Calculations on Y2RuGa2 (space group C2/m) with r²SCAN yield a Bader volume averaged over Y sites of 17.0 Å3, a Bader volume averaged over Ru sites of 24.4 Å3 and a Bader volume averaged over Ga sites of 23.4 Å3.
Calculations on K₂NaTlBr₄ (space group P2/m, No. 10) with r2SCAN + spin-orbit coupling yield a valence-band spin splitting of 0.00 meV, a linear-in-k valence-band spin-splitting parameter of 0.00 eV Å, a spin-orbit-induced spin splitting in the conduction band of 0.00 meV and a conduction-band spin-splitting constant α of 0.00 eV Å.
With r²SCAN, we obtain for LaTcRhSi₂ (space group I4̄m2, No. 119) an interband ε_2 at 0.5 eV of 45, an interband ε_2 at 0.75 eV of 28, an interband ε_2 at 1 eV of 17, an interband ε_2 at 1.25 eV of 13, an interband ε_2 at 1.5 eV of 14 and an interband ε_2 at 2 eV of 22.
Calculations on SrCo₂(HAsO₄)(AsO₄)(OH)·H₂O (space group P2₁/c, No. 14) with r2SCAN+U yield an effective mass of holes in the b direction of 23 mₑ.
With r²SCAN, we obtain for HfTa₄Nb₃ (space group P4/mmm, No. 123) a volume per atom of 18.5 Å^3/atom.
Calculations on K₄CoO₄ (space group P4₂/nmc, No. 137) with r2SCAN+U yield an average net Bader charge per K atom of 0.82 e, an average net Bader charge per Co atom of 1.66 e and an average net Bader charge per O atom of -1.24 e.
With r2SCAN+rVV10, we obtain for K2CdNpSe4 (space group P2/m) a volume per atom of 28.3 Å^3/atom.
Calculations on Y₂Ru₂In (space group Immm, No. 71) with r²SCAN yield a volume per atom of 21.4 Å^3/atom.
Calculations on Cs₂Mo₃O₉(TeO₃) (space group P6₃, No. 173) with r²SCAN yield an electron DOS mass m_de of 6.4 mₑ, a N_c at room temperature of 4e+20 cm⁻³, an energy separation between the two lowest conduction bands of 0.00 eV, a hole effective mass m_p* of 15 mₑ, a hole density-of-states effective mass of 11 mₑ and an effective density of states at the valence band edge at room temperature of 9.1e+20 cm⁻³.
Calculations on Cs2SrCaSb2 (space group P-4m2) with r2SCAN+rVV10 yield a conduction-band effective mass parallel to the ab plane of 0.29 mₑ and a c-axis electron effective mass of 0.45 mₑ.
Calculations on Pt₂RhS₆ (space group C2/m, No. 12) with r2SCAN+rVV10 yield a free-carrier plasma frequency of 1.94 eV, an rms electron group velocity at E_F of 2.74 ×10⁵ m/s, a product of electrical resistivity ρ and carrier mean free path λ of 38.2 ×10⁻¹⁶ Ω m², a minimum plasma frequency of 1.16 eV, a largest principal plasma frequency of 2.44 eV and a ρλ product along the best axis of 24.8 ×10⁻¹⁶ Ω m².
Calculations on Y₃Ga₁₂Al (space group P4/mmm, No. 123) with r²SCAN yield a 4d orbital population per Y atom (occupied states) of 2.4, a band center ε_4d − E_F of occupied Y states of -2.72 eV, a 4s orbital population per Ga atom (occupied states) of 1.1, a band center ε_4s − E_F of occupied Ga states of -5.94 eV, a 4p orbital population per Ga atom (occupied states) of 1.9 and a band center ε_4p − E_F of occupied Ga states of -3.62 eV.
Calculations on Sc3CrGa3Ge2 (space group P-62m) with r²SCAN yield a volume per atom of 17.5 Å^3/atom.
Calculations on CsRbHfSe₃ (space group C2/c, No. 15) with HSE yield a calculated band gap of 2.59 eV.
Calculations on HfAuAl (space group P-62m) with r²SCAN yield an interband ε_2 at 3 eV of 18 and an interband ε_2 at 5 eV of 10.
Calculations on the 119Sn Mössbauer spectrum of SnP2Se3S3 (space group R3) with r2SCAN+rVV10 yield a tin isomer shift referenced to SnO₂ or CaSnO₃ of 1.44 mm/s, a quadrupolar splitting for Sn of 0.09 mm/s, an EFG V_zz (Sn) of -1.09 ×10²¹ V/m² and a tin electric field gradient (EFG) asymmetry parameter of 0.00.